Simulation summary

With optB88-vdW//r2SCAN+rVV10, we obtain for the reaction [C5H7O2]* + Mo(cht)(CO)3 → [C5H7O2]Mo(cht)(CO)2* + CO (Mo(cht)(CO)3 = tricarbonyl(cycloheptatriene)molybdenum) at a full inhibitor layer of acetylacetone (enol) (bound by Hacac → C5H7O2* + ½ H2; 2.7 per nm²) on bare W(110) surface (1.48 nm² cell) (remark: not checked against measurements) a ΔE$_{rxn}$ (separated reactants → separated products) of 1.97 eV.
Calculations on a Ga atom (bonded to 5 O and 1 H; to 6 O without the defect; 2.07 Å from the defect) at an O vacancy holding one H (charge -1; as H on metal; the missing O was bonded to 2 In, 1 Ga and 1 Zn; nearest metals Zn at 1.6 Å, Ga at 2.2 Å, In at 2.4 Å, Ga at 3.1 Å and In at 3.3 Å) in glassy InGaZnO$_4$ with r²SCAN (remark: not checked against measurements; a learned potential made the glass; metals trap two of the electrons, and in HSE06 such forms are almost never as stable as charge +1; without the cell's charged background, about 0.2 eV higher per unit of positive charge; with the core hole its sign may differ) yield an initial-state Ga 1s core-level shift (CLS) from the mean Ga binding energy in the defect-free film of -0.30 eV and an initial-state contribution to the Ga 1s binding energy shift, referenced to the same atom with no defect present of 0.17 eV.
With RPBE//rev-vdW-DF2, we obtain for the elementary step *CH$_3$NH$_2$ → *CH$_3$NH + *H on the Ni/Si-terminated (010) facet of NiSi in the cell setting with b < a < c an E$_{TS}$ − E$_{IS}$, with the adsorbed reactant as initial state of 0.77 eV and a transition-state energy relative to the gas-phase reactant of 0.03 eV.
With r²SCAN, we obtain for phosphorus at an interstitial site in tetragonal BaTiO$_3$ (space group P4mm) (remark: the perfect host is probably unstable at 0 K) a Bader charge of the P atom in charge state +5 of 3.80 e, a Bader charge of the P atom in charge state +3 of 2.72 e and a Bader charge of the P atom in charge state -1 of 0.05 e.
With r2SCAN+rVV10, we obtain for an inhibitor layer of aniline (bound by aniline → C6H6N* + H*) on clean amorphous HfO$_2$ (1.19 nm² cell, 0.8 molecules per nm²) (remark: one patch of a glass that a learned potential made) a mean surface-adsorbate N-Hf bond length of 2.07 Å, an average total Bader charge of the largest chemisorbed fragment of a molecule of -0.60 e and a Δμ$_z$ of the cell relative to the uninhibited surface, with z along the outward normal and positive meaning positive end outward of 0.11 e Å.
Calculations on gaseous WClBr4 (name: tetrabromochlorotungsten) with r2SCAN-D4//ωB97X-D3(BJ) (remark: not checked against measurements) yield a vertical IE of 8.11 eV, an adiabatic IE of 8.04 eV, a VEA of 2.96 eV, an EA_ad of 3.23 eV and an anion VDE of 3.28 eV.
With r2SCAN+rVV10, we obtain for an unsupported 5-cation-layer ZrO$_2$ ($\bar{1}$11) slab cleaved from the monoclinic P21/c phase (with 4 × (O replaced by 2 F) on each face per 44 Å² cell) (remark: not checked against measurements) a mean bond length of surface oxygen with 3 cation neighbours of 2.07 Å, a mean QTAIM charge of surface O with 3 nearest-neighbour cations of -1.26 e, a mean bond length of surface oxygen with 4 cation neighbours of 2.21 Å and a mean QTAIM charge of surface O with 4 nearest-neighbour cations of -1.33 e.
With r2SCAN+rVV10, we obtain for aluminum and tantalum co-doped ZrO$_2$, antipolar orthorhombic phase (Pbca), at 12.5% and 12.5% of cation sites, respectively (stress-free, one quasi-random Zr24Al4Ta4O64 cell) an effective coordination number around Al of 5.2, an average bond length l$_{av}$ of Al of 1.947 Å, an effective coordination number around Zr of 6.8, an average bond length l$_{av}$ of Zr of 2.141 Å, an effective coordination number around Ta of 6.7 and an average bond length l$_{av}$ of Ta of 2.045 Å.